Sn-doped Al₂₄Ga₂₄N₄₈ under −2% strain; HSE (32% exact exchange); energy over the unstrained binaries: 56 meV per cation